{"compound": "glassy As2Se3", "system": "reaction As-Se + H2 → As-H + H-Se of one molecule with one As-Se bond, attack at the As of one AsSe3 unit, 2.42 Å bond taken as typical, leaving Se shared by 2 As with a bridging angle of 91°", "method": "rev-vdW-DF2 on r2SCAN+rVV10 geometries", "remark": "barely checked against measurements; a learned potential made the glass; probably about 0.2 eV too low, to judge by coupled cluster on molecules; the attacked bond doesn't fully break", "saddle-point energy (isolated molecule + pristine glass taken as zero) [eV]": 1.59, "barrier to reaction from the molecule's energetically most favourable state beside the bond [eV]": 1.49}
{"compound": "hydrogenated amorphous silicon, with 10% H (modelled as H12Si108)", "system": "reaction Si-H + HCl → Si-Cl + H2 of one molecule with one Si-H bond, mean over 3 typical bonds", "method": "PBE0-D3(BJ) on r2SCAN+rVV10 geometries", "remark": "barely checked against measurements; a learned potential made the glass; some cells of the glass have a lower form; probably about 0.2 eV too low, to judge by coupled cluster on molecules", "saddle-point energy (isolated molecule + pristine glass taken as zero) [eV]": 1.15}
{"compound": "Si(100)(2×1)-Cl, one Cl atop each dimer atom", "system": "etch step (*O)2(*SiCl)SiCl + Cl(g) → (*O)(*SiCl)SiCl2 + *O• (Cl• breaking the Si-O back bond, from the Si side; O inserted in two of its back bonds), A = 1.18 nm² per surface cell", "method": "RPBE//r2SCAN+rVV10", "remark": "r2SCAN+rVV10 missed its lab check on barriers; a lower path may exist; any barrier to the etchant's arrival is left out; its electronic state is in doubt; other bonds change too; semilocal DFT tends to lower or remove radicals' barriers; the saddle covers only a later part of the step; without the halogen atom's spin-orbit coupling", "apparent activation barrier relative to the separated reactants [eV]": -0.24}
{"compound": "a-SiOC (9 at.% C, H-free, Si42C10O64 supercell)", "system": "reaction Si-O + CH3OH → Si-OCH3 + H-O of one molecule with one Si-O bond, for one representative 1.66 Å Si–O bond, attacked Si coordinated by 3 O and 1 C, leaving O by 2 Si, Si–O–Si angle 129°", "method": "r2SCAN+rVV10", "remark": "barely checked against measurements; the glass is a bond-switching model; probably about 0.2 eV too low, to judge by coupled cluster on molecules", "saddle-point energy (isolated molecule + pristine glass taken as zero) [eV]": 1.69, "barrier to reaction from the molecule's energetically most favourable state beside the bond [eV]": 2.35}